DFT results

compound  symmetry  case  method  result
Sc3Se2S2  C2/m  +2% biaxial strain in the (001) plane  HSE  electronic density of states near the Fermi level (within about 0.2 eV) 0.240 states/eV per atom; energy relative to the unstrained structure 7.853 meV/atom; mean in-plane stress σ∥ (positive = tensile) 2.861 GPa
scandium hafnium oxide (Sc₂HfO)  P6₃/mmc, #194  -  HSE  electronic density of states near the Fermi level (within about 0.2 eV) 0.629 states/eV per atom
ZrPtGa  P63/mmc  -  DFT-LDA  electronic density of states near the Fermi level (within about 0.2 eV) 0.599 states/eV per atom
C49 titanium disilicide  -  -  r2SCAN+SOC  electronic density of states near the Fermi level (within about 0.2 eV) 0.248 states/eV per atom